Simulation summary

When Cs4IrO5 (I4) is calculated with r²SCAN, the valence-band hole effective mass within the ab plane is 38 mₑ and the hole effective mass along c is 23 mₑ. When Ni₄Nb₂O₉ (Pbcn, no. 60) is calculated with r²SCAN+U, the b-axis hole mass m_h,b is 2.3 mₑ, the hole effective mass along c is 11 mₑ and the m_h* along a is 25 mₑ. We ran r²SCAN on SrLaReN₄ (P2₁/m, no. 11) and found that its b-axis hole mass m_h,b is 7.0 mₑ, its hole effective mass at 12 degrees from the crystallographic c direction is 7.2 mₑ and its effective mass of holes at 12° to the bc-plane normal is 9.8 mₑ. We ran r²SCAN on Ba(AsF₆)(BF₄) (Pnma, no. 62) and found that its b-axis hole mass m_h,b is 18 mₑ. When K2Ga2Sb2O7 (P-3m1) is calculated with r²SCAN, the valence-band hole effective mass within the ab plane is 6.8 mₑ and the hole effective mass along c is 1.2 mₑ. When Cd₄ZnTe₅ (R3m, no. 160) is calculated with r²SCAN+rVV10, the valence-band hole effective mass within the ab plane is 0.49 mₑ and the hole effective mass along c is 1.7 mₑ. We ran r²SCAN on double perovskite LiLa₂TaO₆ and found that its hole effective mass at 16 degrees from the crystallographic c direction is 3.1 mₑ, its b-axis hole mass m_h,b is 4.5 mₑ and its effective mass of holes at 16° to the bc-plane normal is 6.4 mₑ. We ran r²SCAN on MoMn2P12 (C2/c) and found that its b-axis hole mass m_h,b is 1.8 mₑ, its effective mass of holes at 22° to the a-axis is 7.8 mₑ and its hole mass 22° off the ab-plane normal is 11 mₑ.